PET-OMat-S+D3(BJ) (machine-learned potential) gives trigonal B6Sb5P in #157 a bulk modulus of 112 GPa.

r2SCAN+rVV10 predicts that orthorhombic Ir2PdLi3 intermetallic in #65 (remark: doubtful: it includes the strain energy of another functional's geometry) has an energy of formation of 0.0 eV/atom.